Simulation summary

cubic ordered Cd₀.₂₅Zn₀.₇₅Te [No. 215] by DFT-r2SCAN => calculated density 5.64 g/cc, formation energy with respect to competing phases 11 meV atom⁻¹, cohesive energy per atom 2.37 eV/atom
triclinic Rb₂Si₄O₉ [No. 2] by DFT-r2SCAN => calculated density 2.75 g/cc, cohesive energy per atom 5.89 eV/atom; vs experiment: Rb2Si4O9 (amorphous): density 2.862 g/cm³
rhombohedral NaSnBr₃ [No. 161] by r2SCAN+rVV10 => calculated density 3.90 g/cc, formation energy with respect to competing phases 32 meV atom⁻¹, cohesive energy per atom 3.00 eV/atom
rhombohedral Al₂B₂O [No. 166] by DFT-PBEsol => calculated density 3.23 g/cc, formation energy with respect to competing phases 176 meV atom⁻¹, DOS(E_F) 0.16 per eV per atom
cubic MoO₂ [No. 225] by r2SCAN+U => calculated density 7.06 g/cc, formation energy with respect to competing phases -121 meV atom⁻¹; vs experiment: MoO2 (P21/c): density 6.47 g/cm³ (given as specific gravity)
cubic Sc₄C₃ [No. 220] by DFT-r2SCAN => calculated density 3.84 g/cc, formation energy with respect to competing phases -46 meV atom⁻¹, cohesive energy per atom 6.21 eV/atom
monoclinic BiCrO₃ [No. 15] by r2SCAN+U => calculated density 8.61 g/cc, formation energy with respect to competing phases 20 meV atom⁻¹; vs experiment: density 8.715 g/cm³ (perovskite, from unit-cell volume)
Mg3Mn5O4(BO3)4 [P1] by r2SCAN+U => calculated density 3.88 g/cc, formation energy with respect to competing phases -7 meV atom⁻¹